Computed values

Ga₄CuAg (P4/mmm), Zn_{Ag}, 1-in-4 replacement by TM (remark: doubtful: it includes the strain energy of another functional's geometry) → substitution energy -0.04 eV
ZnPdF₆ (R-3), (11-20) facet, 12.5 Å slab by WC → surface energy 0.78 J/m²
LuNa₃Cl₆ (R3), V_{Na}⁰ (site 2 of 3), relative to the pure elements, supercell of 30 atoms by DFT-PBEsol → formation energy 4.97 eV
Y2AlN3 (C2/m) by MACE-MPA-0 (machine-learned potential) → volume 13.2 Å³ per atom
Bi₂FeMgO₆ (R3), Li_{Mg}, 1-in-4 replacement by DFT-PBEsol (remark: doubtful) → substitution energy 1.55 eV
Hg3Zn4Te7 (Cm), Cu substituting for Zn (site 4 of 4), 1 in 12 by vdW-DF2 (remark: doubtful: it includes the strain energy of another functional's geometry) → substitution energy 0.96 eV
Mo₂CSi (P-6m2), (11-20) facet, 8.9 Å slab by HISS (remark: doubtful: it includes the strain energy of another functional's geometry) → surface energy 2.72 J/m²
Sc₈C₃N (R-3m), V_{Sc}⁰ (next to 3 C), cell size N_atoms = 24 by hybrid DFT (HSE06) → density of states within about 0.4 eV of the Fermi level 0.415 states/eV per atom
Sn₂Mg₂GeO₈ (C2/m), (1 0 0) facet, 15.0 Å slab by vdW-DF3-opt1 → ionization energy 6.33 eV
ilmenite-type VCuO₃ (R-3), Fe_{V}, 1-in-8 replacement by r²SCAN+rVV10 → net spin moment of the cell 3 μB, largest spin moment on one atom 3.810 μB
GaAlS₂Te (Cm) by WC → theoretical band gap 0.00 eV
Ga₂GeSe (I-42d) by GLLB-SC → electron effective mass 0.04 electron masses
Al₃InP₂As₂ (P1), Si_{P} (next to 3 Al and 1 In), 1-in-12 replacement by BEEF-vdW (remark: doubtful: it includes the strain energy of another functional's geometry) → substitution energy 2.05 eV
ruthenium monoboride (RuB) (P6₃/mmc) by r²SCAN+SOC (remark: doubtful: it includes the strain energy of another functional's geometry) → formation energy -0.28 eV per atom
Ag₄RhSc₅ (P4/mmm) by MACE-MPA-0 (machine-learned potential) → shear modulus (Hill average) 31.29 GPa, Young's modulus (Hill average) 82.49 GPa, elastic constant C11 99.97 GPa, elastic constant C12 59.84 GPa, elastic constant C13 61.95 GPa, elastic constant C33 114.2 GPa
CuAg₃ (P4/nmm), (1 0 0) facet, 8.5 Å slab by DFT-PBEsol → work function 4.39 eV